First-principles data

According to HSE06 with spin-orbit coupling, Sr5Te2S3 (R-3m) has a share of Rashba's pattern in the conduction edge's spins in HSE06 of 0.00 %, a valley splitting of the valence edge in HSE06 of 0.000 meV and an excess of the least direct gap over the band gap with spin-orbit coupling in HSE06 of 0.88 eV. At the HSE06 with spin-orbit coupling level, CuInZrSe2S (Cmcm) shows a share of Rashba's pattern in the conduction edge's spins in HSE06 of 0.00 %, a valley splitting of the valence edge in HSE06 of 0.000 meV and an excess of the least direct gap over the band gap with spin-orbit coupling in HSE06 of 0.00 eV.